First-principles data

1. InGaZnO$_4$ (amorphous), O atom (bonded to 1 In, 1 Ga and 2 Zn; 3.27 Å from the defect) at interstitial H (charge -1; as H on metal; nearest metals Zn at 1.6 Å, Ga at 1.9 Å, Zn at 2.7 Å, Zn at 3.0 Å and Zn at 3.6 Å): LAK on r2SCAN geometries (remark: such values missed their lab check; a learned potential made the glass; usually not the lowest form at this charge) ¹⁷O NMR quadrupolar coupling parameter C_Q -2.69 MHz